Calculated properties

In$_3$GaSb$_4$ (No. 215) was studied in PET-OMat-S+D3(BJ) (machine-learned potential), where its G$_H$ equals 18.67 GPa, its Hill-averaged Young's modulus equals 49.03 GPa, its ω$_{max}$(Γ) of the simulation cell equals 192.5 cm^-1, its excess enthalpy over a mechanical mixture of F$\bar{4}$3m InSb and F$\bar{4}$3m GaSb equals 9.081 meV atom⁻¹, its Poisson's ratio (Voigt–Reuss–Hill average) equals 0.313 and its empirically estimated Vickers hardness equals 2.820 GPa.
Within MS2, a neutral Cs vacancy (site 2 of 2) in Cs3HF2 (Immm) (30-atom cell) is found to have a cell spin magnetic moment of 1 μB and a max. atomic spin moment m$_s$ of 0.088 μB.
BaSi (No. 63) was studied in revPBE+D3(BJ), where its density of states within about 0.2 eV of the Fermi energy equals 0.296 states/eV per atom.
A 2D slab of MoSeTe (No. 6) (2 monolayers) was studied in PBE+D3(BJ), where its avg. NN distance r$_{NN}$ equals 2.590 angstrom, its out-of-plane distance between the outermost atoms equals 10.52 angstrom and its average interlayer spacing equals 6.754 angstrom.
The (111) surface of Pt3Hg (Pm-3m) (9.3 Å film) was studied in optB88-vdW, where its work function Φ equals 5.04 eV.
Within MACE-MPA-0 (machine-learned potential), the (11-20) surface of alpha-Zr (P63/mmc) (9.6 Å film) is found to have a surface formation energy of 1.66 J/m2. As measured, Zr (α (hcp), P63/mmc) has a mean surface energy of 1.9 J/m².
Within DFT-PBE, the (100) Zn$_5$S$_2$Se$_2$Te surface (No. 119) (film thickness 4.0 Å) is found to have a surface formation energy of 0.24 J/m2.
the (001) Ta$_2$NbSi$_6$ surface (No. 21) (film thickness 6.6 Å) was studied in vdW-DF-C09 (remark: doubtful: it includes the strain energy of another functional's geometry), where its surface formation energy equals 2.85 J/m2.